Calculated properties

compound; symmetry; case; method; remark; result; observed
orthorhombic CdP2; -; -; the study of doping limits (r2SCAN, against HSE06's band edges); -; "n-type Fermi-level limit below EC -0.051 eV; lowest Fermi level attainable by p-type doping, referenced to the VBM -0.34 eV"; -
Zn5Te4Se; I-4; (210) surface; r2SCAN+rVV10; -; ionization energy 5.48 eV; -
HfGaGe; Cmcm; (151) surface plane; r²SCAN; -; surface energy γ 1.31 J/m2; -
MgFeGaO4; Imma; -; r2SCAN+U; -; "ρ 4.78 g/cc; E_compound − E_competing phases 38 meV per atom"; -
DyZnGa; P6_3/mmc; -; the free ion's multiplets; -; theoretical free-ion effective moment per f ion at 300 K 10.6 μB; -
Mg2Si2As3P; C2; Rh on Si's site; the study of a defect (r2SCAN, along one configuration coordinate); -; "defect emission linewidth (FWHM) at T = 300 K 0.25 eV; Huang-Rhys factor of the defect 7.0"; -
Cu8Ga7IrO16; P1; -; r²SCAN; the magnetic order is undecided; magnetic moment 0.06 μ_B/atom; -
K2Zn3O4; C2/c; -; r²SCAN; -; "modulus of rigidity (G) 30 GPa; Young's modulus 77 GPa"; -
NdMnO4; I4_1/amd; -; r²SCAN; -; "area-weighted mean surface energy from the Wulff construction 0.72 J/m2; Wulff area ratio A_{hkl}/A_total for the dominant form 73 %; flatness of the equilibrium crystal shape 1; elongation ratio of the Wulff shape 2.14; degree of sphericity of the equilibrium crystal habit 0.81; formation energy of a 5 nm nanoparticle -2.501 eV atom⁻¹"; -
SrUO4; R-3m; -; r²SCAN; -; E_f -3.45 eV atom⁻¹; formation enthalpy = -1989.6 kJ/mol (α, 298.15 K, critically selected value from earlier measurements)
Tb2Ni2Al; Cmmm; -; r²SCAN; -; bulk modulus B 89 GPa; -
Au8Ga; I4/mmm; (301) surface, slab: large; RPBE; -; "RPBE-calculated adsorption energy E_ads for COOH 0.20 eV; RPBE-calculated adsorption energy E_ads for HCOO -0.35 eV; COOH adsorption energy minus HCOO adsorption energy using the RPBE functional 0.55 eV"; -